Within GGA-PBE, Rb-site Cs (17-fold site) in Rb4Au7Sn2 in R-3m (1 of 8 replaced) is found to have a substitution energy of -0.04 eV.

Within PET-MAD-S 1.6 (machine-learned potential), Hf-site Ti in HfZrN2 in P-3m1 (1 of 8 replaced) is found to have a substitution energy of 0.30 eV.

Br substituting for Te (site 1 of 3) in WMoSeTe3 in P3m1 (1 in 12) was studied in DFT-LDA (remark: doubtful: it includes the strain energy of another functional's geometry), where its substitution energy equals -0.09 eV.

Ge-site Sb (next to 2 Ge and 2 Si) in Ge5Si in Cm (+1% (001) epitaxial strain, dopant fraction 1/25) was studied in GGA-PBEsol (remark: doubtful), where its substitution energy equals 0.82 eV.